HgZnPb2Bi4 (space group I-4) by PBEsol+D3(BJ) -> near-Fermi-level density of states (DOS, window half-width ≈ 0.2 eV) 0.246 states/eV per atom
LaPdGaSn (space group R3m), on the lattice of LaPdGaAl by optB88-vdW -> near-Fermi-level density of states (DOS, window half-width ≈ 0.2 eV) 0.526 states/eV per atom, average Fermi velocity 5.032 10⁵ m/s
TiGe (space group Cmcm) by TM -> near-Fermi-level density of states (DOS, window half-width ≈ 0.2 eV) 0.443 states/eV per atom, average Fermi velocity 2.874 10⁵ m/s
In3ZnY2 (space group Cm) by BEEF-vdW -> near-Fermi-level density of states (DOS, window half-width ≈ 0.2 eV) 0.534 states/eV per atom
CrTi4 (space group I4/m) by HSE12s -> near-Fermi-level density of states (DOS, window half-width ≈ 0.2 eV) 0.746 states/eV per atom
gamma'-MoC (space group P63/mmc), at 4 GPa by SCAN+rVV10 -> near-Fermi-level density of states (DOS, window half-width ≈ 0.2 eV) 0.320 states/eV per atom
Ti2ZrB2 (space group I4/mmm) by TM -> near-Fermi-level density of states (DOS, window half-width ≈ 0.2 eV) 0.897 states/eV per atom
Sr2ZnIn3 (space group Cm) by OFR2 -> near-Fermi-level density of states (DOS, window half-width ≈ 0.2 eV) 0.349 states/eV per atom
Zr3S4Te2 (space group P-3m1), at 6 GPa by vdW-DF-cx -> near-Fermi-level density of states (DOS, window half-width ≈ 0.2 eV) 0.268 states/eV per atom
La2SmO4Br (space group P4/mmm) by PBEsol+SOC -> near-Fermi-level density of states (DOS, window half-width ≈ 0.2 eV) 0.804 states/eV per atom, largest atomic spin magnetic moment 4.938 Bohr magnetons, largest orbital moment magnitude on any atom 1.823 Bohr magnetons
Be5Ti (space group P6/mmm), on the lattice of Be5Hf by DFT-r2SCAN -> near-Fermi-level density of states (DOS, window half-width ≈ 0.2 eV) 0.318 states/eV per atom, unscreened plasma energy averaged over polarisation directions 3.267 eV, ħω_p,ab 3.231 eV, unscreened plasma frequency along c 3.337 eV, direction-averaged ρλ 18.05 10⁻¹⁶ Ω m², ρλ figure of merit for basal-plane transport 17.02 10⁻¹⁶ Ω m²
WSi (space group P4/nmm), -1% uniaxial strain parallel to [100] by DFT-HSE06 -> near-Fermi-level density of states (DOS, window half-width ≈ 0.2 eV) 0.203 states/eV per atom, average Fermi velocity 5.248 10⁵ m/s, E_strain 1.297 meV/atom, uniaxial stress (tension positive) -2.891 GPa
GaNiFeMn (space group F-43m), under 5 GPa by WC -> near-Fermi-level density of states (DOS, window half-width ≈ 0.2 eV) 0.614 states/eV per atom, average Fermi velocity 1.633 10⁵ m/s, spin polarization near the Fermi level 84.18 %, largest atomic spin magnetic moment 2.659 Bohr magnetons
V3TiC2 (space group P3m1) by WC -> near-Fermi-level density of states (DOS, window half-width ≈ 0.2 eV) 0.817 states/eV per atom
Ti4C2SbP (space group P-6m2) by DFT-HSE06 -> near-Fermi-level density of states (DOS, window half-width ≈ 0.2 eV) 0.403 states/eV per atom
AlAgTi (space group Immm) by AM05 -> near-Fermi-level density of states (DOS, window half-width ≈ 0.2 eV) 0.904 states/eV per atom